According to r2SCAN+rVV10, Ga3AlSb4 in P-43m has an energy of formation of -0.21 eV/atom.